Within GGA-PBEsol, the Rh-Cu-Al compound RhCu₂Al₄ (space group Cmmm) (+1% biaxial strain in the (001) plane) is found to have a computed band gap of 0.0 eV.
Within DD-RSH-CAM, C5H4N2O2 (space group P21/m) (-1% uniaxial strain along [010]) is found to have a computed smallest direct gap of 6.601 eV.
LaMoO₄ (lanthanum molybdenum oxide) (space group C2/c) was studied in MACE-MPA-0 (machine-learned potential), where its bulk modulus equals 115 GPa.
Within PET-OMat-S (machine-learned potential), ordered Ga₀.₅Al₀.₅P₀.₆₂₅As₀.₃₇₅ (space group P3m1) is found to have a bulk modulus of 72 GPa.
delafossite AgScO₂ (space group R3̄m) was studied in HSE, where its volume equals 14 Å³/atom.
Within EAM (force field), Pd6AuCu (space group P4/mmm) (+2.4% uniaxial strain along [001]) is found to have an energy relative to the unstrained cell of 1.909 meV/atom and a uniaxial stress, positive in tension of 1.774 GPa.
Within r²SCAN, AlZrSc5Sn (space group Amm2) (on the lattice of MgZrSc5Sn) is found to have a mean distance to the nearest neighbour of 3.135 Å and a mean distance from the Al site to its 12 nearest neighbours of 3.191 Å.
Pt3Cu4 (space group R3m) (+1% biaxial strain in the (0001) plane) was studied in HSE, where its computed band gap equals 0.0 eV.
Within HSEsol, Re₃Si (rhenium silicide) (space group Fm3̄m) is found to have a volume of 14 Å³/atom.
Within GGA-PBEsol, ordered Mg₀.₅Cd₀.₅MnTe₂ (space group R3m) (remark: not the ground state) is found to have a bulk modulus of 40 GPa.
Fe3Pt2Ni3 (space group R3m) was studied in PET-OMat-S (machine-learned potential) (remark: without LO-TO splitting), where its top optical phonon equals 290 cm-1.
Within MACE-MPA-0 (machine-learned potential), Lu₃O (lutetium oxide) (space group R3̄c) is found to have a bulk modulus of 74 GPa.